Calculated properties

vdW-DF2 predicts that IrLaO$_6$Sb [P312, No. 149] (under biaxial strain of -1.5% in the (0001) plane) has a magnetic moment of 0.1 μB per atom.

GGA-PBEsol predicts that Ca$_2$CoNi$_3$ [C2/m, No. 12] (uniaxial strain ∥ [010]: +3.6%, transverse dimensions constant) has a magnetic moment of 0.0 μB per atom.